Crystal  Space group  Functional  Wavenumber of the lowest-lying optical phonon at the Brillouin zone centre (negative if imaginary) [cm⁻¹]
Co4NiVS8  R3m  PBEsol  154.4